We ran PBEsol ΔSCF on r²SCAN geometries on a lanthanum–lanthanum defect pair (La_Hf–La_Zr) in HfZrO4 [Pc, No. 7] (polar orthorhombic phase, Hf and Zr in alternate (001) planes, charge 0, atom: Hf with 7 O at 2.03 to 2.31 Å, 3.6 Å from the defect) (remark: such values missed their lab check, which had only other elements; the frozen core may make Hf's shifts 10 to 20% too large) and found that its Hf 4f core-level shift relative to the perfect crystal is -0.27 eV.
When a hafnium–zirconium defect pair (Hf_Al–Zr_Al) in α-Al2O3 [R-3c, No. 167] (charge -2, atom: Hf with 6 O at 2.08 to 2.24 Å and 1 Zr at 2.52 Å, part of the defect) is calculated with PBEsol ΔSCF on r²SCAN geometries (remark: such values missed their lab check, which had only other elements; the frozen core may make Hf's shifts 10 to 20% too large), the Hf 4f binding energy minus that of hafnium substituting for aluminum in charge state +1 is -5.15 eV.
We ran r²SCAN ΔSCF on a Hf atom (bonded to 5 O at 2.03 to 2.27 Å and 1 N at 2.05 Å; bonded to the added N; 3.0 Å into the monoclinic HfO2(010) from the electrode's outer plane) at N on O's site (1.5 Å into the monoclinic HfO2(010) from the electrode's outer plane) in a stack of TiN(001)/m-HfO2(010)/TiN(001) (+7.5 O/nm²) (remark: atoms' shifts narrowly missed their lab check; one small model of the interface; includes a wider rearrangement of the stack; the frozen core made Hf's shifts 21% too large in test molecules) and found that its Hf 4f core-level shift relative to the same atom in the defect-free structure is -0.20 eV.
We ran r²SCAN ΔSCF on HSE06+D3(BJ) geometries on a Hf atom (bonded to 6 O at 1.99 to 2.21 Å and 1 Cl at 2.64 Å; bonded to the added Cl; 2.3 Å into the amorphous HfO2 from the interface) at an O dangling bond (backed by two Hf) with Cl in place of the O (charge 0; 0.9 Å into the amorphous HfO2 from the interface) in a stack of HfO2 (amorphous) on WSe2 (monolayer) (remark: atoms' shifts narrowly missed their lab check; one small model of the interface; the frozen core made Hf's shifts 21% too large in test molecules) and found that its Hf 4f core-level shift relative to the same atom in the defect-free structure is -0.15 eV.
When a Hf atom (bonded to 6 O at 1.93 to 2.52 Å; 2.4 Å from the defect's centre; 1.4 Å into the orthorhombic Hf0.5Zr0.5O2 from the interface) at an O vacancy (charge +2; 0.4 Å into the orthorhombic Hf0.5Zr0.5O2 from the interface) in a stack of o-Hf0.5Zr0.5O2(100) on a-SiO2 is calculated with PBEsol ΔSCF on HSE06 geometries (remark: atoms' shifts narrowly missed their lab check; one small model of the interface; the alloy is an ordered stand-in; the frozen core made Hf's shifts 21% too large in test molecules; not converged with the cell's size), the Hf 4f core-level shift relative to the same atom in the defect-free structure is 0.24 eV and the Hf 4f initial-state shift referenced to the same atom without the defect is 0.27 eV.
We ran r²SCAN ΔSCF on a lutetium–sulfur defect pair (Lu_Hf–S_O) in monoclinic HfO2 (charge -1, on the O site with 3 Hf at 2.04 to 2.14 Å, atom: Hf with 6 O at 2.05 to 2.28 Å and 1 S at 2.37 Å, 2.4 Å from the defect) (remark: such values missed their lab check, which had only other elements; the frozen core may make Hf's shifts 10 to 20% too large) and found that its Hf 4f core-level shift relative to the perfect crystal is -0.47 eV, its initial-state term of ΔEB(Hf 4f) (defective minus perfect crystal) is -0.30 eV and its core-hole screening component of the hafnium 4f XPS chemical shift vs. the defect-free crystal is -0.17 eV.
We ran HSE06 ΔSCF on r²SCAN geometries on a hafnium–nitrogen defect pair (Hf_Ga–N_O) in β-Ga2O3 [C2/m, No. 12] (charge 0, on the O site with 4 Ga at 1.87 to 2.07 Å and the Ga site with 6 O at 1.94 to 2.07 Å, atom: Hf with 5 O at 2.01 to 2.19 Å and 1 N at 2.10 Å, part of the defect) (remark: such values missed their lab check, which had only other elements; the frozen core may make Hf's shifts 10 to 20% too large) and found that its Hf 4f binding energy minus that of hafnium substituting for gallium in charge state +1 is -0.86 eV.
We ran HSE06 ΔSCF on r²SCAN geometries on a chlorine–hafnium defect pair (Cl_O–Hf_Zr) in monoclinic ZrO2 (charge +1, on the O site with 3 Zr at 2.05 to 2.16 Å, atom: Hf with 6 O at 2.03 to 2.32 Å and 1 Cl at 2.42 Å, part of the defect) (remark: such values missed their lab check, which had only other elements; the frozen core may make Hf's shifts 10 to 20% too large) and found that its Hf 4f binding energy minus that of hafnium substituting for zirconium in charge state 0 is 0.27 eV.
We ran HSE06 ΔSCF on HSE06+D3(BJ) geometries on a Hf atom (bonded to 5 O at 2.03 to 2.27 Å and 1 S at 2.48 Å; 2.0 Å from the defect's centre; 2.2 Å into the amorphous HfO2 from the interface) at an O vacancy (charge 0; 1.1 Å into the amorphous HfO2 from the interface) in a stack of HfO2 (amorphous) on MoS2 (monolayer) (remark: atoms' shifts narrowly missed their lab check; one small model of the interface; includes a wider rearrangement of the stack; atoms move off their sites; the frozen core made Hf's shifts 21% too large in test molecules) and found that its EB − ⟨EB⟩ for Hf 4f (average taken inside the amorphous HfO2 without the defect) is -0.13 eV.
We ran HSE06 ΔSCF on a Hf atom (bonded to 5 O at 1.87 to 2.10 Å; 3.6 Å from the defect's centre; 4.0 Å into the amorphous HfO2 from the SiO2/HfO2 interface nearest the channel's lower face) at interstitial H (charge +1; 2.4 Å into the amorphous HfO2 from the SiO2/HfO2 interface nearest the channel's lower face) in a stack of HfO2 on Si(110) with an interfacial SiO2 layer (remark: atoms' shifts narrowly missed their lab check; one small model of the interface; without the defect, a final state kept from drawing electrons into an empty level; a final state kept from drawing electrons into an empty level; the frozen core made Hf's shifts 21% too large in test molecules) and found that its Hf 4f core-level shift relative to the same atom in the defect-free structure is 0.08 eV.
When Bi on Hf's site in HfSiO4 [I41/amd] (charge -1, atom: Hf with 8 O at 2.09 to 2.36 Å, 3.6 Å from the defect) is calculated with HSE06 ΔSCF on r²SCAN geometries (remark: such values missed their lab check, which had only other elements; the frozen core may make Hf's shifts 10 to 20% too large), the Hf 4f core-level shift relative to the perfect crystal is -0.36 eV.
We ran LAK ΔSCF on r²SCAN geometries on a Hf atom (bonded to 6 O at 2.06 to 2.36 Å and 1 N at 2.51 Å; 2.6 Å from the defect's centre; 2.9 Å into the amorphous HfO2 from the electrode's outer plane) at H on O's site (1.9 Å into the amorphous HfO2 from the electrode's outer plane) in a stack of amorphous HfO2 between TaN(001) electrodes with 4.8 more O per nm² (remark: atoms' shifts narrowly missed their lab check; one small model of the interface; the stack has a lower, rebuilt form; includes a wider rearrangement of the stack; atoms move off their sites; without the defect, a final state screened by an electron from the metal, up to 1 eV under the poorly screened one; the frozen core made Hf's shifts 21% too large in test molecules) and found that its Hf 4f core-level shift relative to the same atom in the defect-free structure is 0.15 eV.